With HISS, we obtain for the oxygen vacancy with an added hydrogen atom near the interface of monoclinic HfO2(001) deposited on amorphous SiO2 (0.5 Å from interface 2, on the monoclinic HfO2 side) (remark: one site in one model; the passivant doesn't stay bonded at the defect; includes a wider rearrangement of the stack; its depth differs with its charge; the same calculation in HSE06 missed its lab check) a transition level above valence band of monoclinic HfO2 (+3/+1) of 3.15 eV.